Simulation summary

formula & symmetry & system & method & remark & result \\
\hline
K2O6BrCl & R3m & neutral K vacancy (site 1 of 2), 70-atom cell & GGA-PBEsol & doubtful: the moment doesn't fit the electron count, so bands are partly filled on this k-mesh & cell spin magnetic moment 0.614 μ_B; largest atomic spin magnetic moment 0.014 μ_B \\
In$_3$GaSe$_4$ & Pm, monoclinic & 2D form, 1L nanosheet & PBE+D3(BJ) & - & theoretical energy band gap 1.64 eV \\
HfSiO$_4$ & Fmmm, orthorhombic & - & GGA-PBE & - & electron effective mass m* 0.76 mₑ \\
Cd$_2$SSe & P$\bar{4}$m2, tetragonal & neutral vacancy on the cadmium sublattice, calculated in a cell of 32 atoms & GGA-PBE & - & average outward relaxation of the first-neighbor shell around the defect -0.117 Å; maximum atomic displacement in the host lattice 0.214 Å \\
W2Mo3S3Se7 & Cm & sheet, 1 layer & r2SCAN+D3(BJ) & doubtful & ionisation energy 5.67 eV \\
InGaSeTe & Cm, monoclinic & - & PET-OMAD-S+D3(BJ) (machine-learned potential) & doubtful: it relaxed to a cell whose proportions differ from the given one's by over 8% & volume 24.5 Å3/atom \\
Hg$_3$ZnS$_3$Se & Pm, monoclinic & - & PET-MAD-S 1.6 (machine-learned potential) & - & volume 25.2 Å3/atom \\
Hf$_2$N$_2$O(100) slab & C2/m, monoclinic & 17.8-Å-thick slab & optB88-vdW & doubtful: it includes the strain energy of another functional's geometry & surface energy per unit area 1.97 J/m² \\